Computed values

an optimally tuned hybrid (PBE-based) run on Na2GeTeO6 (P-31c) finished: tuned share of exact exchange at short range = 30.1 %, spread of the Wannier function that it's tuned on = 2.63 Å²
an optimally tuned hybrid (PBE-based) run on Ag2GaBO4 (I-4) finished: tuned share of exact exchange at short range = 40.2 %, spread of the Wannier function that it's tuned on = 0.73 Å²